{"compound": "rhombohedral molybdenum(IV) sulfide", "system": "Ir dopant on a Mo site (Ir_Mo)", "method": "DD-RSH-CAM", "distance from the Ir atom to its nearest neighbour, S (charge -2) [Å]": 2.28, "displacement of the Ir atom from the lattice site (charge -2) [Å]": 0.67}